First-principles data

* chalcopyrite MgSiAs2, Li_Mg center: r²SCAN, against HSE06's band edges acceptor transition level relative to the valence band maximum 0.04 eV, deepest defect transition level, from the nearer of the VBM and CBM 0.04 eV